Calculated properties

According to r2SCAN, the Fe-Ni-Pt compound Fe4Ni2Pt [I4_1/amd] has a site magnetic moment (max.) of 3.12 Bohr magnetons, a net magnetization of 1.84 T, a magnitude of the spin polarization at the Fermi level of 54 % and an energy of the lowest non-ferromagnetic order relative to the ferromagnetic state of 36 meV per magnetic atom.

According to r2SCAN, Zr2Mn5Sn3 [Pmm2] (remark: the magnetic order is undecided) has a site magnetic moment (max.) of 4.01 Bohr magnetons, a net magnetization of 0.21 T, a magnitude of the spin polarization at the Fermi level of 8 % and an energy of the lowest non-ferromagnetic order relative to the ferromagnetic state of -60 meV per magnetic atom.

According to r2SCAN, Ca3MoO5 [P3] has a site magnetic moment (max.) of 1.03 Bohr magnetons, a net magnetization of 0.00 T and an energy of the lowest non-ferromagnetic order relative to the ferromagnetic state of -10 meV per magnetic atom.

According to r2SCAN, Fe2CaSrAs3P [Pm] has a site magnetic moment (max.) of 2.75 Bohr magnetons, a net magnetization of 0.00 T, a magnitude of the spin polarization at the Fermi level of 0.00 % and an energy of the lowest non-ferromagnetic order relative to the ferromagnetic state of -288 meV per magnetic atom.

At the r2SCAN level, the Co-Rh-Pt compound Co12Rh3Pt [Imm2] shows a site magnetic moment (max.) of 2.04 Bohr magnetons, a net magnetization of 1.58 T, a magnitude of the spin polarization at the Fermi level of 65 % and an energy of the lowest non-ferromagnetic order relative to the ferromagnetic state of 77 meV per magnetic atom.

At the r2SCAN level, Al3Zn2Ni4Fe2Ti [P-3m1] (remark: the magnetic order is undecided) shows a site magnetic moment (max.) of 1.88 Bohr magnetons, a net magnetization of 0.30 T, a magnitude of the spin polarization at the Fermi level of 20 % and an energy of the lowest non-ferromagnetic order relative to the ferromagnetic state of 34 meV per magnetic atom.

According to r2SCAN+rVV10, Mn2Sn [P4/nmm] has a site magnetic moment (max.) of 3.94 Bohr magnetons, a net magnetization of 0.00 T, a magnitude of the spin polarization at the Fermi level of 0.00 % and an energy of the lowest non-ferromagnetic order relative to the ferromagnetic state of -39.5 meV per magnetic atom. As measured, Mn2Sn (P63/mmc) has a saturation magnetisation of 0.59 T (at liquid air temperature).

According to r2SCAN, the niobium manganese iron carbide Nb3Mn2FeC [Fd-3m] has a site magnetic moment (max.) of 2.68 Bohr magnetons, a net magnetization of 0.71 T, a magnitude of the spin polarization at the Fermi level of 22 % and an energy of the lowest non-ferromagnetic order relative to the ferromagnetic state of 17 meV per magnetic atom.